FeTaGe [Pnma, No. 62] by r2SCAN → bulk elastic modulus 185 GPa
Pd4Ni [I4/mmm, No. 139] by r2SCAN → bulk elastic modulus 187 GPa
IrDyGe2 [Immm, No. 71] by r²SCAN+rVV10 → bulk elastic modulus 140 GPa
Sc2GeTe4 [C2/m] by r2SCAN → bulk elastic modulus 41 GPa
Co2KSe2 [I4/mmm, No. 139] by r2SCAN → bulk elastic modulus 42 GPa
In3Rh4Mn [P4/mmm, No. 123] by r2SCAN → bulk elastic modulus 173 GPa
Zr4AlN3 [P63/mmc, No. 194] by r2SCAN → bulk elastic modulus 190 GPa
As2TeSe2 [P21/c, No. 14] by r2SCAN → bulk elastic modulus 14 GPa
tristrontium silicate [I4/mcm, No. 140] by r2SCAN → bulk elastic modulus 95 GPa
Ti3Fe7O15 [Cc, No. 9] by r²SCAN+U → bulk elastic modulus 194 GPa
rhombohedral Th2Fe7 [R-3m] by r2SCAN → bulk elastic modulus 116 GPa
Mg2OsH4 [Cmcm] by r²SCAN+rVV10 → bulk elastic modulus 77 GPa
AlZnSc [P63/mmc, No. 194] by r2SCAN → bulk elastic modulus 87 GPa
BeHg3Te4 [P-43m, No. 215] by r²SCAN+rVV10 → bulk elastic modulus 47 GPa
cubic ruthenium(VIII) oxide by r²SCAN+rVV10 → bulk elastic modulus 17 GPa
Mo2ScO6 [P42/mnm, No. 136], no spin by r2SCAN → bulk elastic modulus 238 GPa
zinc antimonate [P42/mnm, No. 136] by r2SCAN → bulk elastic modulus 197 GPa
ordered LiTe0.5S1.5 [P21/c, No. 14] by r2SCAN → bulk elastic modulus 26 GPa
GaZr3O [Cmcm, No. 63] by r2SCAN → bulk elastic modulus 152 GPa
Cr5GaSe8 [C2/m, No. 12] by r2SCAN → bulk elastic modulus 52 GPa
Cu3AsS4 [P-43m, No. 215] by r2SCAN → bulk elastic modulus 80 GPa
Ti3N2 [R-3c] by r2SCAN → bulk elastic modulus 241 GPa
Cu7Ge [Fm-3m, No. 225] by r2SCAN → bulk elastic modulus 154 GPa
In3Rh2La3 [C2/m, No. 12] by r2SCAN → bulk elastic modulus 65 GPa